Calculated properties

* diamond cubic Si in Fd-3m, vacancy of Si, charge +1, spin 1/2, about D2d symmetry, nucleus: Si with 4 Si at 2.35 to 2.37 Å, 5.96 Å from the atom with the most spin, mean of 8 alike: DD-PBE0 on HSE06 geometries (remark: the ground state is unsure; may not be the lowest state of this charge; not fully relaxed; not the lowest state that a search found; rough, as it's sensitive to the k-mesh; the isotropic part lacks core polarization) isotropic ²⁹Si hyperfine coupling a -3.26 MHz, axial ²⁹Si hyperfine coupling b (A∥ = a + 2b) -1.03 MHz